Computed values

| Compound | Symmetry | Case | Theory | Remark | Result |
|---|---|---|---|---|---|
| cubic ScAl3 | Pm-3m, cubic | (1 1 1) surface, L12 structure, 16.5 Å slab, relaxed in the 1×1 cell, cut between atomic planes 2.36 Å apart, with Al and Sc outermost on both sides, for the Sc atom 0.16 Å below the outermost atom | r²SCAN | - | outward displacement from the ideal bulk position -0.05 Å; in-plane displacement from the bulk position 0.00 Å; q_Bader 1.29 e; d_min(Sc-Al) 2.838 Å |
| Si(100)-2×1:H, with a single H on every dimer atom | - | tricarbonyl(trimethylenemethane)ruthenium adsorbed on a full inhibitor layer of butylphosphonic acid (bound by BuPO3H2 + H* → PC4H10O3* + H2; 5.1 per nm²), less one molecule per cell,, A = 1.18 nm² per cell | r2SCAN+rVV10 | not checked against measurements | adsorption energy of the intact molecule, negative when bound -0.62 eV |
| amorphous SiO2 | - | one N2 molecule, at one cell's lowest site, centred 3.1 Å from the nearest atom of the undisturbed glass, closest contact N to O 3.07 Å | r2SCAN on r2SCAN+rVV10 geometries | not checked against measurements; a learned potential made the glass | solution energy E_sol (gas-phase reference, negative = bound) -0.05 eV |
| gas-phase DI process e⁻ + Rh(SiH3)(CO)4 → 2e⁻ + Rh(SiH3)(CO)3⁺ + CO | - | - | PBE0-D3(BJ)//ωB97X-D3(BJ) | not checked against measurements | 0 K thermochemical threshold energy 9.07 eV |
| Ru(0001) with a terrace O density of 1.0 per nm² | - | etch step *RuO3 + *O → RuO4(g) (the Ru is an adatom, and takes O from the terrace), surface area of 1.01 nm² per cell | RPBE//r2SCAN+rVV10 | not checked against measurements; a higher saddle may lie on the way; the saddle may be that of another motion | reaction barrier 0.95 eV; largest cumulative energy rise from any state to a later one on the reaction and desorption pathway 3.70 eV |
| amorphous gallium zinc oxide with an atomic Ga:Zn ratio of 5:1 | - | O atom (bonded to 3 Ga and 1 Zn; 3.27 Å from the defect) at interstitial H (charge -1; as H on metal; nearest metals Ga at 1.6 Å, Ga at 2.4 Å, Ga at 2.9 Å, Ga at 3.0 Å and Zn at 3.1 Å) | r²SCAN | such values missed their lab check; a learned potential made the glass; usually not the lowest form at this charge | electric quadrupole coupling constant C_Q of the O-17 nucleus 1.49 MHz; quadrupolar asymmetry parameter ηQ 0.86 |
| low-density amorphous InGaZnO4 (5.24 g/cm³) | - | O atom (neighbours Zn at 1.92 Å (which has 3 O), In at 2.14 Å (5 O), Zn at 2.25 Å (4 O), In at 2.37 Å (3 O); 2.11 Å from the defect) at an O vacancy holding one H (charge -1; as H on metal; the missing O was bonded to 1 In, 1 Ga and 1 Zn; nearest metals Zn at 1.6 Å, Ga at 2.1 Å, In at 2.7 Å, In at 3.6 Å and In at 3.7 Å) | LAK on r2SCAN geometries | such values missed their lab check; a learned potential made the glass; metals trap two of the electrons, and in HSE06 such forms are almost never as stable as charge +1; includes a lasting rearrangement of the glass | electric quadrupole coupling constant C_Q of the O-17 nucleus -2.85 MHz; quadrupolar asymmetry parameter ηQ 0.85 |
| 1L SnSe2 on 1L GaSe with parallel alignment and AbbA-CaB stacking order | - | stacking written from the bottom layer up, anion sites capitalized, lattice mismatch fully accommodated by strain | optB86b-vdW | not checked against measurements; sensitive to the choice of valence shells | stacking energy ΔE referenced to AbbA BcA 5.35 meV per unit cell; interlayer spacing d (between the facing atomic planes) 3.136 Å |
| clean Si(001)-2×1, with its top layer of Ge | - | reaction Te (adatom) + Ge (top layer) → Te (top layer) + Ge (adatom) (incorporation of an adatom), in-plane supercell area of 2.36 nm² | r2SCAN+rVV10 | not checked against measurements; includes a rearrangement of the surface | incorporation energy (negative if favourable) -0.30 eV |
| rock-salt GaN doped with 33.3 at.% Sc (cation basis) | - | fully relaxed Ga32Sc16N48 supercell, one special quasi-random structure | HSE06 on r2SCAN+rVV10 geometries | not checked against measurements | ΔEv relative to wurtzite (anion alignment) 0.60 eV; conduction band minimum relative to that of the wurtzite phase, anion-aligned 0.05 eV |
| amorphous indium gallium zinc oxide with an atomic ratio of In:Ga:Zn = 2:1:1 | - | O atom (neighbours Zn at 1.99 Å (which has 4 O), In at 2.13 Å (4 O), In at 2.26 Å (6 O), In at 2.38 Å (5 O); 2.69 Å from the defect) at interstitial H (charge 0; as H on metal; nearest metals In at 1.9 Å, Ga at 2.5 Å, In at 3.0 Å, Zn at 3.2 Å and In at 3.3 Å) | r²SCAN | a learned potential made the glass; the structure isn't a minimum in HSE06; this form is never the stable one in HSE06 | ¹⁷O Fermi contact term -20.4 MHz; oxygen-17 principal hyperfine parameter A of smallest magnitude 6.6 MHz; intermediate-magnitude ¹⁷O A-tensor principal component 6.6 MHz; largest-magnitude ¹⁷O A-tensor principal component -74.6 MHz |
| one excess Co atom in hydrogenated a-SiN at 20 at.% H | - | Fermi level at the middle of the band gap | r2SCAN+rVV10 on r2SCAN geometries | not checked against measurements; the glass is a bond-switching model; no lower charge was tried | preferred charge state 0.00 e |